Crystal & Space group & Case & Functional & Remark & Result & lab value \\
\hline
CaTaO2N & Pmc21 & at 300 K & r²SCAN & - & frequency below which phonons contribute 50% of κ_L 68 cm⁻¹; frequency below which phonons contribute 90% of κ_L 359 cm⁻¹ & - \\
NbCoGe & Pnma & - & r²SCAN & - & frequency of the highest phonon mode 319 cm⁻¹; phonon band center 207 cm⁻¹; θ_D (from mean phonon frequency) 397 K; largest gap in the vibrational density of states (VDOS) 9 cm⁻¹; energy of zero-point lattice vibrations 38.5 meV atom⁻¹; c_v at 298 K 0.305 J g⁻¹ K⁻¹ & - \\
NaCrF4 & P21/c & - & r²SCAN+U and HSE06 & - & ε(0) 5.5 & - \\
γ-Na2MoO4 & - & - & r²SCAN & - & average self-force constant of Na 44 N/m; average self-force constant of Mo 995 N/m; average self-force constant of O 254 N/m & - \\
Cd4ZnO5 & I4 & - & r²SCAN + spin-orbit coupling & The undoped crystal's own electrons and holes change the coefficient by 10 μV/K or more up to 10¹⁹ per cm³ at 300 K, up to 10²⁰ at 600 K and up to 10²⁰ at 900 K, and the second set's often at heavier doping and lower temperature too. Those values, of which some even have their sign reversed, hang on the gap, and on giving electrons and holes the same relaxation time. r2SCAN usually makes a gap too narrow. HSE06 gives these bands a gap of 1.05 eV & intrinsic carrier density at 300 K 3.5e+17 cm^-3; intrinsic carrier density at 600 K 7.1e+18 cm^-3; intrinsic carrier density at 900 K 2.3e+19 cm^-3 & - \\
PdO2 & R-3m & at 300 K & r²SCAN+rVV10 & - & median mean free path of heat-carrying phonons 230 nm; median group speed of heat-conducting phonon modes 4.6 km/s; median relaxation time τ of the heat carriers 33 ps & - \\
NiGa2Cl8 & C2/c & - & r²SCAN+U+rVV10 and HSE06 & - & highest LO frequency of the IR-active modes 436 cm⁻¹ & - \\
Ca7Mg2N6 & C2/m & - & r²SCAN & - & electron Fröhlich coupling constant 1.23; polaron binding energy E_pol (electron) 61 meV; polaron effective mass m*_p (electron) 0.39 m_0; average longitudinal optical (LO) phonon energy 49 meV & - \\
half-Heusler HoNiBi & - & electron transport & r²SCAN + spin-orbit coupling & The undoped crystal's own electrons and holes change the coefficient by 10 μV/K or more up to 10¹⁸ per cm³ at 300 K, up to 10²⁰ at 600 K and up to 10²⁰ at 900 K, and the second set's often at heavier doping and lower temperature too. Those values hang on the gap, and on giving electrons and holes the same relaxation time. In the DFT code and without spin-orbit coupling, HSE06 gives these bands a gap of 0.30 eV & Seebeck coefficient at 900 K and a carrier concentration of 1e+18 cm⁻³ -20 μV K⁻¹; Seebeck coefficient at 900 K and a carrier concentration of 1e+19 cm⁻³ -51 μV K⁻¹; Seebeck coefficient at 900 K and a carrier concentration of 1e+20 cm⁻³ -230 μV K⁻¹; Seebeck coefficient at 900 K and a carrier concentration of 1e+21 cm⁻³ -143 μV K⁻¹ & - \\
Ni3(BO3)2 kotoite & - & - & r²SCAN+U & - & root-mean-square displacement of nickel atoms along a at 298 K 0.065 angstrom; rms displacement u_rms of Ni along [010] at T = 298 K 0.066 angstrom; root-mean-square displacement of nickel along the c axis at 298 K 0.065 angstrom; root-mean-square displacement of boron atoms along a at 298 K 0.061 angstrom; rms displacement u_rms of B along [010] at T = 298 K 0.069 angstrom; root-mean-square displacement of boron along the c axis at 298 K 0.067 angstrom & - \\
Ca2GeO4 & P21/c & - & r²SCAN & - & one-dimensional rms displacement of Ca atoms at 0 K 0.049 angstrom; one-dimensional rms displacement of Ge atoms at 0 K 0.036 angstrom; one-dimensional rms displacement of O atoms at 0 K 0.061 angstrom & - \\
C4H6F4Li2N2O11S4 & P-1 & S 2p3/2 core-level photoemission & HSE06 & - & BE relative to the VBM 166.22 eV & - \\
Pd16S7 & I-43m & - & r²SCAN & - & one-dimensional rms displacement of Pd atoms at 0 K 0.039 angstrom; one-dimensional rms displacement of S atoms at 0 K 0.049 angstrom & - \\
SrCa3O4 & Pm-3m & - & r²SCAN & - & highest LO frequency of the IR-active modes 545 cm⁻¹ & - \\
α-PbO2-type SnO2 & Pbcn & - & r²SCAN & - & energy above the convex hull 17 meV atom⁻¹; cohesion energy 4.83 eV/atom; ρ 7.03 g cm⁻³; formation energy with SOC -1.844 eV/atom & SnO2 (P42/mnm): cohesive energy = 1381.1 kJ/mol, or 4.7714 eV per atom (standard enthalpy of atomisation at 298 K), density = 6.95 g/cm³ (298 K), formation enthalpy = -577.6 kJ/mol (298 K) \\
AgFe2F8 & C2/m & - & r²SCAN+U and HSE06 & - & high-frequency dielectric constant 3.01; ionic permittivity 5.71; real part of the refractive index 1.74; optical anisotropy Δn 0.244; electronic zero-frequency reflectivity R(0) 0.072; electronic polarizability α_e 13.1 Å³ per formula unit & - \\
LiH2F3 & Pnma & - & r²SCAN+rVV10 & - & average self-force constant of Li 58 N/m; average self-force constant of H 168 N/m; average self-force constant of F 192 N/m & - \\
YAlSe3 & Pm & - & r²SCAN+rVV10 and r²SCAN & signs depend on the cell's orientation & piezoelectric charge coefficient d31 -3.5 pC/N; piezoelectric charge coefficient d32 2.3 pC/N; piezoelectric charge coefficient d33 2.6 pC/N; piezoelectric charge coefficient d35 4.1 pC/N & - \\
LaCoAl4 & Pmma & holes & HSE06 + spin-orbit coupling & - & Seebeck coefficient at 300 K and a carrier concentration of 1e+18 cm⁻³ -10 μV K⁻¹; Seebeck coefficient at 300 K and a carrier concentration of 1e+19 cm⁻³ -10 μV K⁻¹; Seebeck coefficient at 300 K and a carrier concentration of 1e+20 cm⁻³ -6 μV K⁻¹; Seebeck coefficient at 300 K and a carrier concentration of 1e+21 cm⁻³ 18 μV K⁻¹ & - \\
Sn3O4 & P21/c & O 1s core-level photoemission, reference: IrO2, in space group 136 & r²SCAN & - & BE relative to the VBM 529.25 eV; XPS binding energy shift -0.75 eV; initial-state core-level shift -2.00 eV; screening contribution to the core-level shift 1.26 eV & - \\
SrLaMgTaO6 & Pc & at 600 K & r²SCAN & - & lattice thermal conductivity along the a axis within a single 100 nm grain 1.8 W/m-K; phonon thermal conductivity in the b direction inside one 100 nm grain 1.6 W/m-K; single-grain lattice thermal conductivity κ_l (c axis, 100 nm grain) 1.8 W/m-K & - \\
SnGe(PO4)2 & C2/m & electrons & HSE06 + spin-orbit coupling & - & largest ratio of power factor to scattering time at 300 K 18 ×10¹⁰ W/(m K² s); largest ratio of power factor to scattering time at 600 K 38 ×10¹⁰ W/(m K² s); largest ratio of power factor to scattering time at 900 K 45 ×10¹⁰ W/(m K² s) & - \\
Sr2BiFeO6 & P21/c & at 300 K & r²SCAN+U & - & frequency below which phonons contribute 50% of κ_L 56 cm⁻¹; frequency below which phonons contribute 90% of κ_L 204 cm⁻¹ & - \\
BiIrO4 & C2/c & - & r²SCAN & - & cell volume per atom 12.3 Å³ per atom & - \\
La3Ga5TaO14 & P321 & - & r²SCAN & has imaginary modes; without LO-TO splitting & maximum zone-center phonon frequency (no LO-TO splitting) 729 cm⁻¹ & - \\
MgCdTeSe & R3m & - & r²SCAN+rVV10 & - & vibrational free energy at 50 K 25 meV atom⁻¹; vibrational free energy at 100 K 18 meV atom⁻¹; vibrational free energy at 200 K -7 meV atom⁻¹; vibrational free energy at 298 K -44 meV atom⁻¹; vibrational free energy at 600 K -199 meV atom⁻¹; vibrational free energy at 1000 K -465 meV atom⁻¹ & - \\
K2SrNi(NO2)6 & Fm-3 & - & r²SCAN+U & - & vibrational free energy at 50 K 86 meV atom⁻¹; vibrational free energy at 100 K 83 meV atom⁻¹; vibrational free energy at 200 K 70 meV atom⁻¹; vibrational free energy at 298 K 50 meV atom⁻¹; vibrational free energy at 600 K -47 meV atom⁻¹; vibrational free energy at 1000 K -227 meV atom⁻¹ & - \\
PdBi2 & I4/mmm & - & r²SCAN+rVV10 & - & percent a-axis strain at 1% volumetric strain 0.19; linear strain along c (%) per 1% increase in volume 0.62 & - \\
AuInTe2 & I-42m & - & HSE06 + spin-orbit coupling & - & intrinsic carrier density at 900 K 1.9e+15 cm^-3 & - \\
TbIr3B2 & P6/mmm & holes & HSE06 & - & Seebeck coefficient at 900 K and a carrier concentration of 1e+18 cm⁻³ -14 μV K⁻¹; Seebeck coefficient at 900 K and a carrier concentration of 1e+19 cm⁻³ -14 μV K⁻¹; Seebeck coefficient at 900 K and a carrier concentration of 1e+20 cm⁻³ -14 μV K⁻¹; Seebeck coefficient at 900 K and a carrier concentration of 1e+21 cm⁻³ -13 μV K⁻¹ & - \\
KIO3 & R3c & - & r²SCAN & - & total-energy difference E(nonpolar reference) − E(polar) 237 meV atom⁻¹ & - \\
BaNi2(PO4)2 & R-3 & at 300 K & r²SCAN+U & - & lattice heat conductivity 5.0 W/m-K; lattice thermal conductivity κ_l in the absence of isotopic disorder 5.0 W/m-K; lattice thermal conductivity of a polycrystal with 100 nm grains 3.7 W/m-K; thermal diffusivity α (lattice only) 2.1 mm²/s; volumetric heat capacity at constant volume 2.36 MJ/(m³ K); heat-capacity-weighted anharmonic linewidth-to-frequency ratio in percent 1.7 & - \\